Computed values

Crystal & Space group & Case & Functional & Result \\
\hline
titanium orthosilicate & P-3m1, trigonal & under 8 GPa & PBEsol & hole effective mass (harmonic mean over directions) 1.074 mₑ \\
AuCuSn₈ & C222, orthorhombic & +1% uniaxial deformation along [010] & SevenNet-0 (machine-learned potential) & volume 25.5 Å³/atom \\